Computed values

PW91 predicts that HfZr2SnO8 (I-4, No. 82) (remark: doubtful: it includes the strain energy of another functional's geometry) has a formation energy referenced to the I41/a phases of HfZrO4 and ZrSnO4 of -0.354 meV atom⁻¹.